Calculations on ordered W₀.₅Mo₀.₅O₂ (R3m) with rVV10 (remark: without LO-TO splitting) yield a top zone-centre optical mode of 697 cm-1.

Calculations on BaCuZnAl (R3m) with HSE03 (remark: without LO-TO splitting) yield a top zone-centre optical mode of 289 cm-1.

Calculations on ordered Hf₀.₇₅Zr₀.₂₅ (Pm3̄m) with DFT-PBEsol (remark: without LO-TO splitting) yield a top zone-centre optical mode of 153 cm-1.

Calculations on V6CuAu (Pm-3) with MACE-MPA-0 (machine-learned potential) (remark: without LO-TO splitting) yield a top zone-centre optical mode of 196 cm-1.

With PET-OMAD-S (machine-learned potential), we obtain for CdIn2SnO6 (R-3) (remark: without LO-TO splitting) a top zone-centre optical mode of 633 cm-1.

With DFT-PBEsol, we obtain for Ti₅Te (Cmmm) (at 8 gigapascals) (remark: without LO-TO splitting) a top zone-centre optical mode of 283 cm-1.

With r2SCAN+D3(BJ), we obtain for Hf₂TiTe₆ (P3̄m1) (biaxial ε∥ = -2%, (0001) plane) (remark: without LO-TO splitting) a top zone-centre optical mode of 267 cm-1.

With MACE-MPA-0 (machine-learned potential), we obtain for TlScF6 (R-3) (at 10 GPa) (remark: without LO-TO splitting) a top zone-centre optical mode of 586 cm-1.

Calculations on Ag₂ZnGeSeTe₃ (Cm) (using the Ag₂CdGeSeTe₃ cell parameters) with PET-MAD-S 1.6 (machine-learned potential) (remark: without LO-TO splitting) yield a top zone-centre optical mode of 215 cm-1.

With DFT-r2SCAN, we obtain for PtSiS (Pca2₁) (remark: without LO-TO splitting) a top zone-centre optical mode of 452 cm-1.

With PET-OMat-S (machine-learned potential), we obtain for Zr2Ge (I4/mcm) (remark: without LO-TO splitting) a top zone-centre optical mode of 246 cm-1.

With DFT-r2SCAN, we obtain for InGa₃PSb₃ (Amm2) (remark: without LO-TO splitting) a top zone-centre optical mode of 287 cm-1.

With DFT-PBEsol, we obtain for perovskite LaLuO₃ (remark: without LO-TO splitting) a top zone-centre optical mode of 624 cm-1.

With PET-OMAD-S (machine-learned potential), we obtain for KNa2SbO4 (I-42m) (remark: without LO-TO splitting) a top zone-centre optical mode of 688 cm-1.

With DFT-PBEsol, we obtain for VFe2 (Immm) (remark: doubtful; without LO-TO splitting) a top zone-centre optical mode of 292 cm-1.

Calculations on Cu2HgSiSe4 (I-42m) with DFT-PBEsol (remark: without LO-TO splitting) yield a top zone-centre optical mode of 399 cm-1.